First-principles data

Formula & Space group & Case & Functional & Remark & Result \\
\hline
SnMgSr & Pnma & (100) surface plane, 8.1 Å thick film & r²SCAN & - & ionization energy 4.11 eV \\
SnZnNb4C2 & P-6m2 & Cd at the Zn position (Cd_{Zn}), 1/4 substitution & PBEsol & - & substitution energy 0.18 eV \\
Pt2NiSi4 & R-3m & neutral Pt-on-Si antisite (9-fold site), 28-atom cell, from the pure elements & HSE06 & doubtful: it includes the strain energy of another functional's geometry & formation energy 0.30 eV \\
SnAl5Sr2Ba3 & P-6m2 & neutral antisite Sn on the Al sublattice (Sn_{Al}) (4-fold site), supercell size: 33 atoms, reference: pure elements & SevenNet-0 (machine-learned potential) & - & formation energy -0.50 eV \\
LiN3 (lithium azide) & R-3m & (11-20) surface plane, 8.1 Å thick film & sX-LDA & - & electron affinity 2.36 eV \\
CoFe7 & I4/mmm & (100) surface plane, 4.0 Å thick film & r²SCAN & - & work function 4.85 eV \\
Zn9Hf2Sc & C2/m & (100) surface plane, 12.5 Å thick film & HSE06 & - & theoretical band gap 0.00 eV \\
ordered Ge1.25Si1.75C & P1 & - & PBEsol & - & density of states within about 0.4 eV of the Fermi level 0.144 states/eV per atom \\